DFT results

MoCl2* dissociation to MoCl* and Cl* on Mo/Si-terminated t-MoSi2(110) by RPBE//rev-vdW-DF2 -> activation barrier from the adsorbed reactant 0.67 eV
the reaction HCOOH* → CHOH* + O* on Mo(110) precovered with 1.7 PhEt per nm², 1.75 nm² cell, PhEt: ethylbenzene by optB88-vdW//rev-vdW-DF2 (remark: the same calculation in rev-vdW-DF2 missed its lab check on clean surfaces' barriers; the search may have missed a lower arrangement of the layer) -> activation barrier from the adsorbed reactant 0.53 eV, reverse activation barrier from the separately adsorbed products 1.55 eV
reaction Ru(tmm)(CO)* → Ru(tmm)* + CO* on Al-terminated RuAl(100), tmm: trimethylenemethane by RPBE//rev-vdW-DF2 -> activation barrier from the adsorbed reactant 1.60 eV
the reaction Ir(CH2CHCH)(CO)3* → Ir(CO)3* + CH2CHCH* on Ir(111) by rev-vdW-DF2 (remark: this method missed its lab check; the top lies below the separated reactants or products) -> activation barrier from the adsorbed reactant -0.01 eV
CH3NC(CH3)NCH2O* → CH3NC(CH3)NCHO* + H* on Cu(111) by rev-vdW-DF2 (remark: this method missed its lab check) -> activation barrier from the adsorbed reactant 0.81 eV
scission of surface-bound Al(C2H5)2I into surface-bound Al(C2H5)I and C2H5 on the Al/Sc termination of Al3Sc(111) by optB88-vdW//rev-vdW-DF2 (remark: the same calculation in rev-vdW-DF2 missed its lab check; an adsorbate has partly split) -> activation barrier from the adsorbed reactant 0.70 eV
CH3C(O)O* → CH2C(O)O* + H* on Rh(111) by RPBE//rev-vdW-DF2 -> activation barrier from the adsorbed reactant 1.43 eV
*RhF3 → *RhF2 + *F on the Al/Rh-terminated RhAl(110) facet by RPBE//rev-vdW-DF2 -> activation barrier from the adsorbed reactant 0.59 eV